Calculations on the MoSi₂(110) surface step SiH₂F(a) → SiH₂(a) + F(a) (tetragonal phase, Mo/Si-terminated) with harmonic transition-state theory on RPBE//rev-vdW-DF2 yield a log10(k_f/s⁻¹) at 200 °C of 4.1, a log10(k_f/s⁻¹) at 300 °C of 5.7, a log10(k_f/s⁻¹) at 400 °C of 6.9 and a log10(k_rev/s⁻¹) at 300 °C, per site at unit coverages of 7.1. With harmonic transition-state theory on RPBE//rev-vdW-DF2, we obtain for *CH₃C(CH₂)(CH₃)NH₂ → *CH₃C(CH)(CH₃)NH₂ + *H over Mo(110) a log10(k_f/s⁻¹) at 200 °C of 8.2, a log10(k_f/s⁻¹) at 300 °C of 9.0, a log10(k_f/s⁻¹) at 400 °C of 9.7 and a log10(k_rev/s⁻¹) at 300 °C, per site at unit coverages of 3.7. Calculations on the formation of N(CH₃)₂* and SiF₂* from SiF₂N(CH₃)₂* on (021)-oriented C49-TiSi₂ with silicon termination (axis convention a < c < b) with harmonic transition-state theory on optB88-vdW//rev-vdW-DF2 (remark: the same calculation in rev-vdW-DF2 missed its lab check on barriers) yield a log10(k_f/s⁻¹) at 200 °C of 6.4, a log10(k_f/s⁻¹) at 300 °C of 7.7, a log10(k_f/s⁻¹) at 400 °C of 8.7 and a log10(k_rev/s⁻¹) at 300 °C, per site at unit coverages of 5.9. Calculations on the reaction CH3C(C)C(CH)CH3* + O* → CH3C(C)C(C)CH3* + OH* on Ru(0001) with harmonic transition-state theory on optB88-vdW//rev-vdW-DF2 (remark: the same calculation in rev-vdW-DF2 missed its lab check on barriers) yield a log10 of the forward rate coefficient in s⁻¹ per surface site at 200 °C, for unit coverages of the reactants of -2.1, a log10 of the forward rate coefficient in s⁻¹ per surface site at 300 °C, for unit coverages of the reactants of 0.6, a log10 of the forward rate coefficient in s⁻¹ per surface site at 400 °C, for unit coverages of the reactants of 2.5 and a log10(k_rev/s⁻¹) at 300 °C, per site at unit coverages of 4.2.